Simulation summary

When Y2Ni12P7 [P-6] is calculated with DFT (r2SCAN), the lightness (L*) is 73, the CIE 1976 a* coordinate is 1, the b* (CIELAB color) is 6 and the C* value in CIELAB color space is 6.
When pyrochlore Ru<sub>2</sub>Pr<sub>2</sub>O<sub>7</sub> is calculated with DFT (r2SCAN), the volume per atom is 12.9 Å³/atom.